Simulation summary

We ran r²SCAN with HSE06 band edges on the interface between crystalline Pt3Cd and a-HfSiO4, with 7 interfacial O atoms per nm² (remark: a learned potential made the glass; doubtful) and found that its p-type Schottky barrier height is 2.823 eV. When P63/mmc La(0001) on P63/mmc MoSe2(0001) is calculated with r²SCAN+rVV10 with HSE06 band edges (remark: this method failed a lab check: a barrier's change between two metals on one substrate), the n-type Schottky barrier height is 0.44 eV and the p-type Schottky barrier height is 0.97 eV. We ran r²SCAN+rVV10 on Bi(0001) on BiOCl(001) (matlockite structure) (remark: this method failed a lab check: a work of adhesion's change between two substrates) and found that its W_sep is 0.29 J m-2, its work of adhesion (limited to the metal's work of cohesion) is 0.29 J m-2 and its contact angle θ is 94 degrees. We ran r²SCAN+rVV10 on orthorhombic PdS2(001) on a tetragonal ScVO4(101) substrate and found that its W_sep is 0.41 J m-2, its shortest interfacial contact distance is 2.75 Å and its dipole potential step across the interface is -0.13 eV. When P6/mmm TaB2(10-11) on R3m GeTe(11-20) is calculated with r²SCAN+rVV10 (remark: this method failed a lab check: work of separation), the W_sep is 1.21 J m-2. We ran a dielectric-dependent hybrid + spin-orbit coupling on the BaxSr1−xZrO3 (x = 0.5)–SrHfO3 heterointerface, pseudomorphic on SrHfO3(001) and found that its valence band offset (Ba0.5Sr0.5ZrO3 relative to SrHfO3) is 0.082 eV, its theoretical energy gap of Ba0.5Sr0.5ZrO3 is 5.548 eV and its theoretical energy gap of SrHfO3 is 6.437 eV. When cubic YbIn(100) on a cubic LaS(100) substrate is calculated with r²SCAN+rVV10, the W_sep is 1.18 J m-2, the shortest interfacial contact distance is 2.84 Å and the work function of YbIn minus that of LaS is 2.00 eV. We ran r²SCAN+rVV10 on P63/mcm Ti5Si3(0001) on Pm-3m AuZn(111) and found that its W_sep is 3.73 J m-2, its shortest interfacial contact distance is 2.47 Å and its work function of Ti5Si3 minus that of AuZn is -1.60 eV. We ran r²SCAN+rVV10 on Fd-3m La2Hf2O7(110) on P42/mnm TiO2(100) and found that its W_sep is 0.98 J m-2, its shortest interfacial contact distance is 1.80 Å and its dipole potential step across the interface is -1.80 eV. When P21/m PbTi3O7(001) on P41212 TeO2(110) is calculated with r²SCAN+rVV10, the W_sep is 0.95 J m-2, the shortest interfacial contact distance is 1.88 Å and the dipole potential step across the interface is 0.47 eV. When the Ru(0001)/polar orthorhombic hafnia-type ZrO2(210) interface is calculated with r²SCAN+rVV10 (remark: this method failed a lab check: a work of adhesion's change between two substrates), the W_sep is 1.34 J m-2, the work of adhesion (limited to the metal's work of cohesion) is 1.34 J m-2 and the contact angle θ is 126 degrees. We ran r²SCAN+rVV10 with HSE06 band edges on F-43m GaSb(100) on Fm-3m LaP(100) and found that its valence band offset (GaSb relative to LaP) is 0.59 eV and its conduction band offset (GaSb relative to LaP) is 1.13 eV. When cubic ScAl3(100) on a cubic NdPt2(100) substrate is calculated with r²SCAN+rVV10, the W_sep is 3.32 J m-2, the shortest interfacial contact distance is 2.43 Å and the work function of ScAl3 minus that of NdPt2 is 0.14 eV. We ran r²SCAN with HSE06 band edges on the BeTe(001)–NbGa3 interface (remark: this method failed its lab check) and found that its n-type Schottky barrier height is 1.14 eV and its p-type Schottky barrier height is 1.27 eV. We ran dielectric-dependent PBE0 on amorphous P0.7Ti0.3O2.35 on 4H-SiC (remark: a learned potential made the glass) and found that its theoretical band-gap energy of the gate insulator is 6.187 eV. When Ni3Si on Si(001), with segregated Cl is calculated with r2SCAN, the specific interfacial energy is 0.82 J m-2. When the tetragonal ZnGeAs2(110)/cubic La2Zr2O7(110) heterointerface is calculated with r²SCAN+rVV10 with HSE06 band edges, the valence band offset (ZnGeAs2 relative to La2Zr2O7) is 3.34 eV and the conduction band offset (ZnGeAs2 relative to La2Zr2O7) is -1.18 eV. We ran r²SCAN+rVV10 on the Na(110)/VSi2(11−21) interface and found that its W_sep is 1.22 J m-2, its work of adhesion (limited to the metal's work of cohesion) is 0.53 J m-2, its contact angle θ is 0 degrees and its interface distance d_int is 2.38 Å. When Fm-3m K2Pt(110) on Fd-3m La2Zr2O7(110) is calculated with r²SCAN+rVV10 with HSE06 band edges, the valence band offset (K2Pt relative to La2Zr2O7) is 2.61 eV and the conduction band offset (K2Pt relative to La2Zr2O7) is -1.12 eV. When the interface between V and a-HfO2 is calculated with r2SCAN (remark: a learned potential made the glass), the vacuum work function of the separated metal slab is 3.894 eV and the unrelaxed W_ad is 3.438 J m-2. When cubic La2Hf2O7(110) on a hexagonal Ti(0001) substrate is calculated with r²SCAN+rVV10 (remark: an idealized interface; this method failed its lab check), the inverse interface capacitance 1/C_i (ions relaxed) is -0.1 m²/F and the added EOT (electronic + ionic response) is 0.0 Å. We ran r²SCAN with HSE06 band edges on the AlN(000-1)–NbO interface (remark: this method failed its lab check) and found that its n-type Schottky barrier height is 1.84 eV and its p-type Schottky barrier height is 3.77 eV. We ran r2SCAN on amorphous SiO2/largely crystalline HfO2 with an oxide layer of 75% Ba and 25% Dy (remark: a learned potential made the glass) and found that its V_t shift is -1.202 V, its increase in stack thickness is 2.964 Å and its E_form per cation w.r.t. crystalline oxide is -1.113 eV. When tetragonal Ag2BaGeS4(110) on a trigonal Te(10-10) substrate is calculated with r²SCAN+rVV10, the W_sep is 0.47 J m-2, the shortest interfacial contact distance is 2.72 Å and the dipole potential step across the interface is 0.30 eV.